Calculations on an Ag(i) center in TiS3 [P2_1/m] with a hydrogen-like model (on r²SCAN+rVV10's band mass) (remark: a hydrogen-like estimate) yield a donor energy level below the bottom of the conduction band of 0.09 eV and a min(ET − EV, EC − ET) for the deepest defect level of 0.09 eV.